Simulation summary

## α-cristobalite SiO2(101) slab bearing 4.9 single silanols (≡Si-OH) per square nanometer of surface, band of the Hf-O stretch of O bonded to C and Hf (the lower in wavenumber of 2 such; one mode per cell) at the reacting site after the step O-H* + Hf(OEt)4 → O-Hf(OEt)3* + EtOH, A_cell = 1.6 nm²
rev-vdW-DF2 results
remark: not checked against measurements; the product may have lower forms
infrared intensity (per cell, field normal to the surface): 10 km/mol